First-principles data

compound; system; theory; remark; base-10 logarithm of the equilibrium fractional coverage of the intact adsorbate at 250 °C, without reactions
Cu2O(100) with 5.6 bridging OH/nm² (model of native copper oxide); butanal adsorbed, in-plane cell area 1.43 nm², pressure of the gas 10 Pa; transition-state theory on r2SCAN+rVV10; not checked against measurements; -6.2